Computed values

[TASK] Sr3Sc2O5Te (P4/mmm): calculated energy band gap = 3.64 eV
[r²SCAN] CaAuMg3 (I4mm): atomic volume = 24.7 Å3/atom
[AM05] ZrHf3C2 (R-3m, #166) (remark: doubtful: it includes the strain energy of another functional's geometry): E_f = -0.70 eV per atom
[PBEsol] hafnium(IV) sulfide (HfS2) (Pca2_1, #29): atomic volume = 19.2 Å3/atom